Crystal	System	Functional	Remark	Result
amorphous InGaZnO4	O atom (bonded to 1 Ga and 2 Zn; 3.78 Å from the defect) at an O vacancy holding two H (charge +2; as one H on metal and a hydroxyl; the missing O was bonded to 3 In; nearest metals In at 2.0 Å, In at 2.1 Å, In at 2.3 Å, Zn at 3.1 Å and In at 3.2 Å)	HSE06 on r2SCAN geometries	such values missed their lab check; a learned potential made the glass	C_Q (e²qQ/h) of ¹⁷O 4.79 MHz
a-InZnO (In:Zn = 1:3)	O atom (bonded to 3 In and 1 Zn at 2.07 to 2.24 Å), pristine, quenched model 1	HSE06 on r2SCAN geometries	such values missed their lab check; a learned potential made the glass	C_Q (e²qQ/h) of ¹⁷O 4.56 MHz
a-In–Ga–Zn–O with cation ratio In:Ga:Zn = 5:1:6	O atom (bonded to 1 In, 1 Ga and 2 Zn at 1.92 to 2.18 Å), pristine, quenched model 3	r²SCAN	such values missed their lab check; a learned potential made the glass	C_Q (e²qQ/h) of ¹⁷O 1.24 MHz; electric field gradient asymmetry parameter 0.68
amorphous In-Ga-Zn oxide (In:Ga:Zn = 2:1:1)	O atom (bonded to 2 In and 1 Zn; 3.39 Å from the defect) (the lower in coupling of 2 such) at an O vacancy (charge +2; the missing O was bonded to 4 In; nearest metals In at 2.1 Å, In at 2.2 Å, In at 2.6 Å, In at 2.9 Å and In at 3.5 Å)	HSE06 on r2SCAN geometries	such values missed their lab check; a learned potential made the glass	C_Q (e²qQ/h) of ¹⁷O 3.40 MHz
a-In–Ga–Zn–O with cation ratio In:Ga:Zn = 5:1:3	O atom (bonded to 3 In and 1 Zn; 2.60 Å from the defect) at an O vacancy holding one H (charge +1; as H on metal; the missing O was bonded to 3 In and 1 Zn; nearest metals Zn at 1.6 Å, In at 2.1 Å, In at 2.6 Å, Zn at 3.0 Å and In at 3.0 Å)	LAK on r2SCAN geometries	such values missed their lab check; a learned potential made the glass	C_Q (e²qQ/h) of ¹⁷O 2.24 MHz
a-In–Ga–Zn–O with cation ratio In:Ga:Zn = 2:3:1	O atom (bonded to 3 In and 1 Ga at 1.88 to 2.37 Å), pristine, quenched model 2	r²SCAN	such values missed their lab check; a learned potential made the glass	C_Q (e²qQ/h) of ¹⁷O -2.49 MHz; electric field gradient asymmetry parameter 0.65
a-In–Ga–Zn–O with cation ratio In:Ga:Zn = 2:1:2	O atom (bonded to 2 In and 2 Zn; 3.26 Å from the defect) at an O vacancy holding one H (charge -1; as H on metal; the missing O was bonded to 3 In; nearest metals In at 2.1 Å, In at 2.1 Å, In at 2.2 Å, Ga at 3.3 Å and In at 3.3 Å)	HSE06 on r2SCAN geometries	such values missed their lab check; a learned potential made the glass; metals trap two of the electrons, and in HSE06 such forms are almost never as stable as charge +1	C_Q (e²qQ/h) of ¹⁷O 3.54 MHz
amorphous In2O3	O atom (bonded to 3 In at 2.03 to 2.18 Å), pristine, quenched model 2	LAK on r2SCAN geometries	such values missed their lab check; a learned potential made the glass	C_Q (e²qQ/h) of ¹⁷O 5.61 MHz
amorphous Ga-Zn oxide (Ga:Zn = 5:1)	O atom (bonded to 3 Ga; 2.90 Å from the defect) at an O vacancy holding two H (charge 0; as two H on metals; the missing O was bonded to 3 Ga; nearest metals Ga at 1.6 Å, Ga at 2.0 Å, Ga at 2.1 Å, Ga at 3.5 Å and Ga at 3.5 Å)	HSE06 on r2SCAN geometries	such values missed their lab check; a learned potential made the glass	C_Q (e²qQ/h) of ¹⁷O 3.38 MHz
amorphous In-Ga-Zn oxide (In:Ga:Zn = 1:2:1)	O atom (bonded to 1 Ga and 3 Zn; 3.48 Å from the defect) at interstitial H (charge +1; as a hydroxyl; nearest metals Zn at 2.3 Å, Ga at 2.5 Å, In at 2.7 Å, Zn at 2.8 Å and Ga at 3.0 Å)	LAK on r2SCAN geometries	such values missed their lab check; a learned potential made the glass; includes a lasting rearrangement of the glass	C_Q (e²qQ/h) of ¹⁷O 1.34 MHz
a-In–Ga–Zn–O with cation ratio In:Ga:Zn = 1:1:2	O atom (bonded to 4 Zn at 1.95 to 2.14 Å), pristine, quenched model 2	r2SCAN with semicore states	such values missed their lab check; a learned potential made the glass	C_Q (e²qQ/h) of ¹⁷O 3.23 MHz
a-InGaO (In:Ga = 3:1)	O atom (bonded to 2 In and 1 Ga; 2.58 Å from the defect) at an O vacancy (charge +2; the missing O was bonded to 2 In and 2 Ga; nearest metals In at 2.2 Å, Ga at 2.4 Å, In at 2.5 Å, Ga at 2.6 Å and Ga at 3.4 Å)	r²SCAN	such values missed their lab check; a learned potential made the glass; includes a lasting rearrangement of the glass	C_Q (e²qQ/h) of ¹⁷O 5.03 MHz; electric field gradient asymmetry parameter 0.10
amorphous In-Ga-Zn oxide (In:Ga:Zn = 3:1:2)	O atom (bonded to 2 In and 2 Zn at 1.91 to 2.37 Å), defect-free, quenched sample 2	r2SCAN with semicore states	such values missed their lab check; a learned potential made the glass	C_Q (e²qQ/h) of ¹⁷O -2.42 MHz
a-In–Ga–Zn–O with cation ratio In:Ga:Zn = 1:3:2	O atom (bonded to 2 Ga and 1 Zn at 1.88 to 1.98 Å), pristine, quenched model 3	LAK on r2SCAN geometries	such values missed their lab check; a learned potential made the glass	C_Q (e²qQ/h) of ¹⁷O 3.49 MHz
amorphous In-Ga-Zn oxide (In:Ga:Zn = 10:1:1)	O atom (bonded to 2 In and 1 Ga at 1.87 to 2.22 Å), defect-free, quenched sample 1	HSE06 on r2SCAN geometries	such values missed their lab check; a learned potential made the glass	C_Q (e²qQ/h) of ¹⁷O 6.88 MHz
a-In–Ga–Zn–O with cation ratio In:Ga:Zn = 4:2:3	O atom (bonded to 3 In; 3.73 Å from the defect) at interstitial H (charge +1; as a hydroxyl; nearest metals Ga at 2.4 Å, Zn at 2.5 Å, In at 2.5 Å, Zn at 2.7 Å and In at 2.7 Å)	HSE06 on r2SCAN geometries	such values missed their lab check; a learned potential made the glass	C_Q (e²qQ/h) of ¹⁷O 6.06 MHz